Computed values

compound; space group; system; method; remark; result
(1 0 0) orthorhombic ruthenium diboride surface; -; 4.3 Å film; PBEsol; -; density of states within about 0.2 eV of the Fermi level 0.421 states/eV per atom
(101̄0) rhombohedral Ag₂Mg₂Sn₂Sr surface; R3̄m; 5.4 Å film; r²SCAN; -; "mean distance to the nearest neighbour 2.928 Å; distance between the film's outermost nuclei 4.152 Å; shortest distance between two atoms 2.799 Å"
monoclinic InKP; C2/m; neutral indium vacancy, 36-atom cell, from the pure elements; SevenNet-l3i5 (machine-learned potential); -; formation energy 1.73 eV
rhombohedral Co₂Fe; R3m; neutral antisite cobalt on the iron sublattice (6-fold site), 24-atom cell, Fe-rich; PBEsol; -; formation energy -0.20 eV
(0 1 0) monoclinic zinc tungsten oxide surface; P2₁/c; 4.7 Å film; r²SCAN; -; electron affinity 4.19 eV
triclinic niobium trisulphide; -; substitutional vanadium impurity at the niobium site (site 1 of 2), 1 in 8; LDA; -; computed gap between filled and empty levels 0.190 eV
tetragonal Ge₂MnPdSr; I4̄m2; -; PET-OMat-S (machine-learned potential); -; formation energy -0.53 eV/atom
rhombohedral CNb₂Se₂; R3̄m; two-dimensional crystal, 3 layers; rVV10; doubtful; cleavage energy 0.54 J/m2